Simulation summary

AgIrZrSc (space group F-43m, No. 216), neutral point defect Sc_{Ag}, 32 atoms per supercell, pure elements as reference | MACE-MPA-0 (machine-learned potential) | defect formation energy 0.5 eV
Rb4GaI5 (space group I4), (110) surface, 15.9 Å film | r2SCAN meta-GGA | electron affinity χ 1.2 eV
Ga2SSe2 (space group I4_1md, No. 109), point defect Ge_{Ga}, 1/12 substitution | HLE16 | computed widest gap in the density of states around EF 0.789 eV | computed HOMO-LUMO gap 0.158 eV
La3GaSi (space group P21/m) | HSE06 hybrid DFT (remark: doubtful: it includes the strain energy of another functional's geometry) | E_form -0.6 eV/atom